Calculated properties

[HSE06 hybrid DFT] GaGeSb (P-3m1, #164), neutral Sb on the Ge site, 24-atom simulation cell, with respect to the elemental phases (remark: doubtful: it includes the strain energy of another functional's geometry): energy of formation = 0.72 eV
[optB88-vdW] LuHf2In5 (Cmmm, #65) (remark: doubtful: it includes the strain energy of another functional's geometry): ΔE_mix vs. Cmmm Lu3In5 and Cmmm Hf3In5 = 55.06 meV per atom
[HSE12s] NbRuNiAl (I-4m2, #119), neutral Al on the Ni site, periodic cell with 32 atoms: DOS near EF (about ±0.4 eV) = 0.351 states/eV per atom
[TPSSh] Ag6CdHg2Sn3S6Se6 (P1, #1) (remark: doubtful: it includes the strain energy of another functional's geometry): ΔE_mix vs. P1 Ag2HgSnS2Se2 and P1 Ag2CdSnS2Se2 = 0.154 meV per atom
[HSE06+D3(BJ)] Sb4S3SeTe2 (R3m): formation enthalpy = -0.22 eV atom⁻¹
[DFT (PBEsol)] FePtMn2Ni4 (Amm2, #38): average distance from Mn to its 12 nearest neighbors = 2.558 Å
[DFT (PBEsol)] antifluorite Mg2Ge (Fm-3m), neutral Ge-on-Mg antisite, 24-atom cell, Ge-rich: energy of formation = 0.70 eV
[r2SCAN meta-GGA] Fe3Ge (Fm-3m, #225), Bi substitutional on Ge, 1 out of 8 (remark: doubtful): substitution energy E_sub = 2.39 eV
[r2SCAN meta-GGA] K2MoO3S (C2/m, #12), neutral S vacancy, 28-atom simulation cell, with respect to the elemental phases: energy of formation = 3.33 eV
[HSEsol] CaLa2Cu2O6 (I4/mmm), (101) surface, 11.1 Å film (remark: doubtful): work function φ = 4.63 eV
[EAM (force field)] Ti2NiPd (Cmmm, #65) (remark: doubtful: it relaxed to a cell whose proportions differ from the given one's by over 8%): compression modulus = 128 GPa
[HSE12] InGaSe3 (P21/m), sheet, 2 layers: electron affinity (EA) = 4.57 eV
[optPBE-vdW] CeSb(001) (Fm-3m, #225), 9.4 Å thin film: net spin moment = 0.45 μ_B/atom
[r2SCAN meta-GGA] Ti2NbCo(110) (P4/mmm, #123), 4.2 Å thin film: mean nearest-neighbour distance = 2.438 Å, height difference between the highest and lowest nuclei in the film = 2.249 Å, min. internuclear distance = 2.358 Å
[HSE06 hybrid DFT] NbCoSi(001) (P4/nmm, #129), 12.3 Å thin film (remark: doubtful: it includes the strain energy of another functional's geometry): surface energy σ = 2.70 J/m^2
[HSE06 hybrid DFT] Zr5Ti3N8 (Cmm2), Ta substituting for Zr (site 1 of 4), 1 in 10: substitution energy E_sub = 1.39 eV